{"formula": "RuRh₃", "sg": "P4/mmm, tetragonal", "case": "(110)-oriented surface, 3.8 Å film", "xc": "SCAN+rVV10", "density of states within about 0.2 eV of the Fermi level [states/eV per atom]": 1.912}
{"formula": "Cr5Co", "sg": "Cmmm", "xc": "PBEsol", "remark": "doubtful", "volume [Å³ per atom]": 11}